DFT results

Hg2P2Se6 in C2/c by r²SCAN+U+rVV10 => density ρ 5.59 g/cm^3, energy above the convex hull of competing phases 24 meV/atom; vs measured: Hg2P2Se6 (monoclinic, C2/c): density 6.05 g/cm³ (directly measured, not X-ray)
NaBaGeTaO6 in F-43m, (210) surface by DFT-r2SCAN => surface energy σ 1.2 J/m²